Ga3AlO6 (P-1); r²SCAN; one-dimensional rms displacement of Ga atoms at 0 K 0.035 angstrom; one-dimensional rms displacement of Al atoms at 0 K 0.043 angstrom; one-dimensional rms displacement of O atoms at 0 K 0.051 angstrom
NaFePO<sub>4</sub> (Pnma); r2SCAN+U; one-dimensional rms displacement of Na atoms at 0 K 0.065 angstrom; one-dimensional rms displacement of Fe atoms at 0 K 0.046 angstrom; one-dimensional rms displacement of P atoms at 0 K 0.040 angstrom; one-dimensional rms displacement of O atoms at 0 K 0.059 angstrom
hafnium phosphide (HfP<sub>2</sub>) (Pnma); r²SCAN; one-dimensional rms displacement of Hf atoms at 0 K 0.028 angstrom; one-dimensional rms displacement of P atoms at 0 K 0.046 angstrom
hexagonal elpasolite Cs<sub>2</sub>NaCrF<sub>6</sub>; r2SCAN+U; one-dimensional rms displacement of Cs atoms at 0 K 0.045 angstrom; one-dimensional rms displacement of Na atoms at 0 K 0.063 angstrom; one-dimensional rms displacement of Cr atoms at 0 K 0.041 angstrom; one-dimensional rms displacement of F atoms at 0 K 0.068 angstrom
calcium tin telluride (Ca<sub>3</sub>SnTe<sub>4</sub>) (P4/mmm); r2SCAN+rVV10; one-dimensional rms displacement of Ca atoms at 0 K 0.055 angstrom; one-dimensional rms displacement of Sn atoms at 0 K 0.048 angstrom; one-dimensional rms displacement of Te atoms at 0 K 0.041 angstrom
CdGa2Cl8 (C2/m); r2SCAN+rVV10; one-dimensional rms displacement of Cd atoms at 0 K 0.052 angstrom; one-dimensional rms displacement of Ga atoms at 0 K 0.052 angstrom; one-dimensional rms displacement of Cl atoms at 0 K 0.067 angstrom
barium bismuth oxide (Ba<sub>3</sub>BiO) (Pm-3m); r2SCAN+rVV10; one-dimensional rms displacement of Ba atoms at 0 K 0.043 angstrom; one-dimensional rms displacement of Bi atoms at 0 K 0.038 angstrom; one-dimensional rms displacement of O atoms at 0 K 0.068 angstrom
strontium chromium nitride (Sr<sub>2</sub>CrN<sub>3</sub>) (P-1); r²SCAN; one-dimensional rms displacement of Sr atoms at 0 K 0.041 angstrom; one-dimensional rms displacement of Cr atoms at 0 K 0.036 angstrom; one-dimensional rms displacement of N atoms at 0 K 0.060 angstrom
MgSeO<sub>4</sub> (Cmce); r²SCAN; one-dimensional rms displacement of Mg atoms at 0 K 0.056 angstrom; one-dimensional rms displacement of Se atoms at 0 K 0.035 angstrom; one-dimensional rms displacement of O atoms at 0 K 0.062 angstrom
BaB2O4 (R-3c); r²SCAN; one-dimensional rms displacement of Ba atoms at 0 K 0.040 angstrom; one-dimensional rms displacement of B atoms at 0 K 0.059 angstrom; one-dimensional rms displacement of O atoms at 0 K 0.066 angstrom
Gd3CuSnS7 (P63); r²SCAN; one-dimensional rms displacement of Gd atoms at 0 K 0.037 angstrom; one-dimensional rms displacement of Cu atoms at 0 K 0.052 angstrom; one-dimensional rms displacement of Sn atoms at 0 K 0.038 angstrom; one-dimensional rms displacement of S atoms at 0 K 0.052 angstrom
LaCuO3 (Ama2); r²SCAN; one-dimensional rms displacement of La atoms at 0 K 0.032 angstrom; one-dimensional rms displacement of Cu atoms at 0 K 0.037 angstrom; one-dimensional rms displacement of O atoms at 0 K 0.057 angstrom
hexagonal BaBr<sub>2</sub>; r2SCAN+rVV10; one-dimensional rms displacement of Ba atoms at 0 K 0.044 angstrom; one-dimensional rms displacement of Br atoms at 0 K 0.052 angstrom
titanium manganese rhodium silicide (TiMnRhSi) (F-43m); r²SCAN; one-dimensional rms displacement of Ti atoms at 0 K 0.037 angstrom; one-dimensional rms displacement of Mn atoms at 0 K 0.036 angstrom; one-dimensional rms displacement of Rh atoms at 0 K 0.031 angstrom; one-dimensional rms displacement of Si atoms at 0 K 0.046 angstrom
STAS (Sr<sub>3</sub>Al<sub>3</sub>TaSi<sub>2</sub>O<sub>14</sub>); r²SCAN; one-dimensional rms displacement of Sr atoms at 0 K 0.040 angstrom; one-dimensional rms displacement of Al atoms at 0 K 0.044 angstrom; one-dimensional rms displacement of Ta atoms at 0 K 0.028 angstrom; one-dimensional rms displacement of Si atoms at 0 K 0.041 angstrom; one-dimensional rms displacement of O atoms at 0 K 0.057 angstrom
La<sub>4</sub>MgSi<sub>3</sub>O<sub>13</sub> (P6<sub>3</sub>); r²SCAN; one-dimensional rms displacement of La atoms at 0 K 0.033 angstrom; one-dimensional rms displacement of Mg atoms at 0 K 0.056 angstrom; one-dimensional rms displacement of Si atoms at 0 K 0.041 angstrom; one-dimensional rms displacement of O atoms at 0 K 0.059 angstrom
barium zinc arsenide (Ba<sub>2</sub>ZnAs<sub>2</sub>) (Ibam); r2SCAN+rVV10; one-dimensional rms displacement of Ba atoms at 0 K 0.041 angstrom; one-dimensional rms displacement of Zn atoms at 0 K 0.047 angstrom; one-dimensional rms displacement of As atoms at 0 K 0.045 angstrom
hafnium zirconium rhodium antimonide (HfZrRh<sub>2</sub>Sb<sub>2</sub>) (R3m); r²SCAN; one-dimensional rms displacement of Hf atoms at 0 K 0.029 angstrom; one-dimensional rms displacement of Zr atoms at 0 K 0.034 angstrom; one-dimensional rms displacement of Rh atoms at 0 K 0.033 angstrom; one-dimensional rms displacement of Sb atoms at 0 K 0.032 angstrom
Cs<sub>2</sub>LiPO<sub>4</sub> (Cmc2<sub>1</sub>); r²SCAN; one-dimensional rms displacement of Cs atoms at 0 K 0.046 angstrom; one-dimensional rms displacement of Li atoms at 0 K 0.082 angstrom; one-dimensional rms displacement of P atoms at 0 K 0.046 angstrom; one-dimensional rms displacement of O atoms at 0 K 0.066 angstrom
ordered In<sub>0.5</sub>Al<sub>0.5</sub>N (Pmc2<sub>1</sub>); r²SCAN; one-dimensional rms displacement of In atoms at 0 K 0.033 angstrom; one-dimensional rms displacement of Al atoms at 0 K 0.043 angstrom; one-dimensional rms displacement of N atoms at 0 K 0.050 angstrom
Pt<sub>2</sub>Sn<sub>3</sub> intermetallic (P6<sub>3</sub>/mmc); r²SCAN; one-dimensional rms displacement of Pt atoms at 0 K 0.034 angstrom; one-dimensional rms displacement of Sn atoms at 0 K 0.037 angstrom
strontium aluminum ruthenium oxide (Sr<sub>2</sub>AlRuO<sub>6</sub>) (Fm-3m); r²SCAN; one-dimensional rms displacement of Sr atoms at 0 K 0.039 angstrom; one-dimensional rms displacement of Al atoms at 0 K 0.043 angstrom; one-dimensional rms displacement of Ru atoms at 0 K 0.028 angstrom; one-dimensional rms displacement of O atoms at 0 K 0.057 angstrom
indium tin selenide (In<sub>4</sub>SnSe<sub>8</sub>) (R3m); r2SCAN+rVV10; one-dimensional rms displacement of In atoms at 0 K 0.044 angstrom; one-dimensional rms displacement of Sn atoms at 0 K 0.042 angstrom; one-dimensional rms displacement of Se atoms at 0 K 0.045 angstrom
omega-phase Ti; r²SCAN; one-dimensional rms displacement of Ti atoms at 0 K 0.045 angstrom
DyCuCd intermetallic (P-62m); r²SCAN; one-dimensional rms displacement of Dy atoms at 0 K 0.037 angstrom; one-dimensional rms displacement of Cu atoms at 0 K 0.048 angstrom; one-dimensional rms displacement of Cd atoms at 0 K 0.041 angstrom
loellingite FeAs<sub>2</sub>; r²SCAN; one-dimensional rms displacement of Fe atoms at 0 K 0.035 angstrom; one-dimensional rms displacement of As atoms at 0 K 0.035 angstrom
aluminum nitride (AlN) (P4<sub>2</sub>/mnm); r²SCAN; one-dimensional rms displacement of Al atoms at 0 K 0.042 angstrom; one-dimensional rms displacement of N atoms at 0 K 0.048 angstrom
Tb3CuSiS7 (P63); r²SCAN; one-dimensional rms displacement of Tb atoms at 0 K 0.035 angstrom; one-dimensional rms displacement of Cu atoms at 0 K 0.048 angstrom; one-dimensional rms displacement of Si atoms at 0 K 0.046 angstrom; one-dimensional rms displacement of S atoms at 0 K 0.050 angstrom
silver platinum selenide (AgPt<sub>2</sub>Se<sub>3</sub>) (P-3m1); r²SCAN; one-dimensional rms displacement of Ag atoms at 0 K 0.047 angstrom; one-dimensional rms displacement of Pt atoms at 0 K 0.032 angstrom; one-dimensional rms displacement of Se atoms at 0 K 0.040 angstrom
calcium manganese chloride (CaMn<sub>3</sub>Cl<sub>8</sub>) (R-3m); r2SCAN+U+rVV10; one-dimensional rms displacement of Ca atoms at 0 K 0.059 angstrom; one-dimensional rms displacement of Mn atoms at 0 K 0.054 angstrom; one-dimensional rms displacement of Cl atoms at 0 K 0.059 angstrom
TeSe2 (C2); r2SCAN+rVV10; one-dimensional rms displacement of Te atoms at 0 K 0.044 angstrom; one-dimensional rms displacement of Se atoms at 0 K 0.049 angstrom
TaRuAs (F-43m); r²SCAN; one-dimensional rms displacement of Ta atoms at 0 K 0.027 angstrom; one-dimensional rms displacement of Ru atoms at 0 K 0.031 angstrom; one-dimensional rms displacement of As atoms at 0 K 0.036 angstrom